Simulation summary

Compound  Method  Remark  E_diss at 0 K [eV]
the gas-phase dissociation GeMeCl⁺ → GeMe + Cl⁺  ωB97M-V//ωB97X-D3(BJ)  not checked against measurements  8.37